compound; space group; system; functional; result
Hg2Zn2S3Se; Pm; neutral Zn vacancy (next to 3 S and 1 Se), 32-atom cell, from the pure elements; DFT-PBEsol; formation energy 3.18 eV
PbLiCsSe2; -; (001) slab, film thickness ~10 Å, plane indexed on the ordered lattice; DFT-PBEsol; "lattice constant a 4.496 Å; lattice constant b 15.30 Å; mean distance to the nearest neighbour 2.803 Å; height between the outermost atoms 6.210 Å"
AlAgAu4Mg2; R-3m; -; WC; density of states within about 0.2 eV of the Fermi level 0.256 states/eV per atom
Al4IrEuSi2; P4/mmm; La incorporated on the Eu sublattice (La_Eu), 1 of 4 replaced; DFT-PBEsol; "lattice constant a 4.188 Å; lattice constant c 8.134 Å; mean distance from the doped site to its 16 nearest neighbours 3.305 Å; change in volume per atom 0.361 %"